| Formula | Space group | System | Functional | Remark | Result |
|---|---|---|---|---|---|
| B2 CdPr | - | (111)-oriented surface, terminated by Pr over Cd | DFT (r2SCAN) | - | workfunction 2.5 eV |
| ordered Hf0.5Zr0.5O2 | Pc | vacancy–Si defect pair (Va_Zr–Si_Hf), chemically ordered alloy | DFT (r2SCAN) | Si_Hf–v_Zr(-4) may not be converged; Si_Hf–v_Zr can rearrange into a lower defect; v_Zr can rearrange into a lower defect | association energy for (Si_Hf-Va_Zr)^{4-} from Si_Hf^{0} + Va_Zr^{4-} (positive = bound) 1.70 eV |
| AsBaCaMgP | Cmc2_1 | substitutional C impurity at the As site (C_As) | hybrid DFT (HSE06) | - | (1+/0) donor level above the valence band 0.10 eV; (1+/0) donor level below the conduction band 1.21 eV; (0/1-) acceptor level above the valence band 0.82 eV; (0/1-) acceptor level below the conduction band 0.49 eV |
| Fe2Pd7 | Fmmm | neutral Fe vacancy, Fe-rich | DFT (r2SCAN) | - | ΔEf 1.6 eV |
| Sr2ZnAsP | Cmc21 | (100) surface, ending in Sr2ZnAsP over Sr2ZnAsP | r2SCAN+rVV10 | - | γ_surf 1.1 J/m² |
| BiPb3Pt | P4_2/mnm | (210)-oriented surface, terminated by Bi over a half layer of Pb, Pt and Pb and, on the other side, terminated by 2 Pb over Bi, a half layer of Pb, Bi, Pt, Pt and 2 Pb | r2SCAN+rVV10 | - | mean surface energy γ 0.54 J/m²; directionally averaged mean tensile surface stress f 0.8 N/m |
| α-quartz SiO2 | P3221 | interstitial H next to interstitial H | hybrid DFT (HSE06) | the host may rearrange around H_i–H_i(-2); shallow levels aren't counted | lowest stable q -2 e |
| CrMnO4 | Cmcm | (011)-oriented surface, terminated by 4 O over Cr, from the bulk band edges | r2SCAN+U | - | conduction band minimum below the vacuum level 5.9 eV |
| YBiV2O8 | I-4m2 | neutral O vacancy, site 8i at 0.18 0 0.67, O-rich | DFT (r2SCAN) | - | defect formation energy without geometry optimisation 5.49 eV; ΔM_net 0.0 μB |
| CrCoSi | Pnma | Co and Cr on each other's sites, charge: 0 | DFT (r2SCAN) | - | E_f (close antisite pair) 2.14 eV |
| La3BO3N2 | Pnma | (101) surface, ending in LaN over O, from the bulk band edges | hybrid DFT (HSE06) | - | conduction band minimum below the vacuum level 1.8 eV |
| BiFeO | P2/c | (001)-oriented surface, terminated by O over Fe | r2SCAN+rVV10 | - | mean in-plane tensile surface stress -1.4 N/m |